Within DFT-PBEsol, V_{O}^{×} (next to 1 Mo and 2 Nb) in NbMoO4 (I-4m2, No. 119) (30-atom cell) is found to have an electronic DOS in a window of about ±0.4 eV centered on the Fermi energy of 0.284 states/eV per atom.
CoAg2Cu3 (P-3m1, No. 164) was studied in DFT (r2SCAN), where its C13 equals 87.77 GPa, its C33 equals 214.8 GPa, its C44 equals 33.09 GPa, its largest atomic spin magnetic moment equals 2.030 μ_B, its Poisson's ratio (Voigt–Reuss–Hill average) equals 0.357 and its polycrystalline longitudinal sound velocity equals 4.540 km/s.